DFT results

According to HSE06 hybrid DFT, a (001) thin film of AlBiO3 (slab thickness of about 10 Å, indexed in the ordered cell, Bi atoms nearest the surface replaced with Y) has a computed minimum vertical band gap of 4.338 eV.

At the MGGAC level, the (11-20) surface of InGaAlAs3 [P3m1] (10.3 Å film) shows a computed minimum vertical band gap of 1.798 eV.

At the r2SCAN meta-GGA level, a (11-20) thin film of AlGa4N2P3 (with a thickness of about 7 Å, orientation given in the ordered crystal's own axes) shows a computed minimum vertical band gap of 1.474 eV.

According to GW (G0W0 from r2SCAN), the (110) surface plane of SnPb3Se4 [P4/mmm] (film thickness 6.1 Å) has a computed minimum vertical band gap of 2.085 eV.